Calculated properties

We ran rev-vdW-DF2 on the reaction Ru(dmpd)2* + O* → Ru(dmpd)* + CH3C(CH2)CHC(CH2)(CH3)O* on Ru(10-15) precovered with 5.9 O per nm² (1.69 nm² cell, dmpd: 2,4-dimethylpentadienyl) (remark: this method missed its lab check on clean surfaces' barriers; the layer rearranges into a higher form than its reference, and a lower one may exist; the search may have missed a lower arrangement of the layer; DFT didn't follow the whole path) and found that its activation barrier from the separately adsorbed reactants is 1.51 eV.

We ran RPBE//rev-vdW-DF2 on the ALD surface step RhH(CO)<sub>4</sub>* + H* → Rh(CO)<sub>4</sub>* + H<sub>2</sub>* on Rh(111) with 9.9 nm⁻² of preadsorbed H (in-plane cell area 1.01 nm²) (remark: an adsorbed state may be short-lived; it may split as it lands; the path may rise further; only an estimate, as no saddle converged) and found that its activation barrier from the separately adsorbed reactants is 0.58 eV.

When the reaction Si<sub>3</sub>H<sub>8</sub>* + Cl* → SiH<sub>3</sub>SiH<sub>2</sub>SiH<sub>2</sub>* + HCl* on Si-terminated NiSi<sub>2</sub>(111) precovered with 8.7 Cl per nm² (in-plane cell area 1.15 nm²) is calculated with rev-vdW-DF2 (remark: this method missed its lab check on clean surfaces' barriers; the surface itself rearranges; the layer rearranges into a higher form than its reference, and a lower one may exist; the barrier may be too high, as the path starts above the reactants' lowest state; only an estimate, as no saddle converged), the activation barrier from the separately adsorbed reactants is 2.43 eV and the reverse activation barrier from the separately adsorbed products is 1.79 eV.

We ran RPBE//rev-vdW-DF2 on the MoF<sub>6</sub>* + SiCl<sub>3</sub>* → MoF<sub>5</sub>* + SiCl<sub>3</sub>F* step on the (110) surface of Mo<sub>5</sub>Si<sub>3</sub> with Si termination (remark: further bonds break past the saddle) and found that its activation barrier from the separately adsorbed reactants is 1.29 eV.

We ran RPBE//rev-vdW-DF2 on the reaction step from Al(CH<sub>3</sub>)<sub>3</sub>* and PtF<sub>6</sub>* to Al(CH<sub>3</sub>)<sub>3</sub>F* and PtF<sub>5</sub>* on the Pt(111) facet (remark: a bond is so stretched that an adsorbate may be little more than its pieces; only an estimate, as no saddle converged; the top lies below the separated reactants or products) and found that its activation barrier from the separately adsorbed reactants is -0.03 eV.

We ran RPBE//rev-vdW-DF2 on the reaction Al(C<sub>2</sub>H<sub>5</sub>)<sub>2</sub>* + CuCl* → Al(C<sub>2</sub>H<sub>5</sub>)<sub>2</sub>Cl* + Cu* on Al/Cu-terminated η2-CuAl(001) (axes b < c < a) (remark: the path's real top is probably higher; only an estimate, as no saddle converged) and found that its activation barrier from the separately adsorbed reactants is 0.65 eV.

When the reaction MoF5* + Si* → MoF4* + SiF* on Si-terminated tetragonal MoSi2(112) precovered with 16.9 Si per nm² (1.24 nm² cell) is calculated with rev-vdW-DF2 (remark: this method missed its lab check on clean surfaces' barriers; the surface itself rearranges; the layer rearranges into a lower form than its reference; an adsorbed state may be short-lived; a ligand has nearly left the adsorbed molecule; the layer has a lower arrangement that the search missed), the activation barrier from the separately adsorbed reactants is 0.58 eV.

We ran rev-vdW-DF2 on Al(CH<sub>3</sub>)<sub>2</sub>* + ZrBr<sub>4</sub>* → Al(CH<sub>3</sub>)<sub>2</sub>Br* + ZrBr<sub>3</sub>* on the Al-terminated D023 ZrAl<sub>3</sub>(110) surface (remark: this method missed its lab check) and found that its activation barrier from the separately adsorbed reactants is 0.62 eV.

We ran optB88-vdW//rev-vdW-DF2 on the reaction Ni(dmap)2* + H* → Ni(dmap)* + Hdmap* on Ni/Si-terminated NiSi(111) precovered with 2.6 H per nm² (1.54 nm² cell, Hdmap: 1-dimethylamino-2-propanol, dmap: 1-dimethylamino-2-propoxide) (remark: the same calculation in rev-vdW-DF2 missed its lab check on clean surfaces' barriers; the layer rearranges into a higher form than its reference, and a lower one may exist; the barrier may be far too high, as the path may not begin at the reactant's lowest pose; the barrier may be too low, as DFT didn't follow the whole path) and found that its activation barrier from the separately adsorbed reactants is 2.44 eV.

When the reaction Si3H8* + Br* → SiH3SiH2SiH2* + HBr* on Si/Ti-terminated C54-TiSi2(131) (axes a < b < c) is calculated with optB88-vdW//rev-vdW-DF2 (remark: the same calculation in rev-vdW-DF2 missed its lab check; the saddle has no imaginary mode on a rigid slab; close to its periodic image, so may depend on the cell's size), the activation barrier from the separately adsorbed reactants is 2.16 eV.

We ran rev-vdW-DF2 on the reaction Ir(cod)(Cp)* + O* → Ir(cod)* + cyclo[CH(O)CHCHCHCH]* on Ir(211) precovered with 7.7 O per nm² (1.82 nm² cell, cod: 1,5-cyclooctadiene) (remark: this method missed its lab check on clean surfaces' barriers; the path may rise further; the barrier may be too low, as DFT didn't follow the whole path; only an estimate, as no saddle converged) and found that its activation barrier from the separately adsorbed reactants is 1.42 eV.

When the reaction Mo(CH2CHCH2)Cp(CO)2* + O* → Mo(CH2CHCH2)(CO)2* + cyclo[CH(O)CHCHCHCH]* on Mo(321) is calculated with r²SCAN+rVV10//rev-vdW-DF2 (remark: the same calculation in rev-vdW-DF2 missed its lab check; an adsorbate's ring lies on the surface, and has nearly left its metal; the barrier may be far too high, as the path may not begin at the reactant's lowest pose; only an estimate, as no saddle converged), the activation barrier from the separately adsorbed reactants is 2.66 eV.

When the surface step RuCl₂(CO)₃* + AlH₃* → RuCl(CO)₃* + AlH₃Cl* on the Al/Ru-terminated (110) face of RuAl is calculated with RPBE//rev-vdW-DF2 (remark: a much lower path may exist; the path's real top is probably higher; only an estimate, as no saddle converged), the activation barrier from the separately adsorbed reactants is 2.26 eV.

When the reaction WCl5* + AlH3* → AlH3Cl* + WCl4* on W(110) is calculated with optB88-vdW//rev-vdW-DF2 (remark: the same calculation in rev-vdW-DF2 missed its lab check; close to its periodic image, so may depend on the cell's size; only an estimate, as no saddle converged), the activation barrier from the separately adsorbed reactants is 0.10 eV.

We ran RPBE//rev-vdW-DF2 on the reaction AlH(CH3)2* + CuI* → AlH(CH3)2I* + Cu* on Al/Cu-terminated θ-CuAl2(101) and found that its activation barrier from the separately adsorbed reactants is 0.56 eV.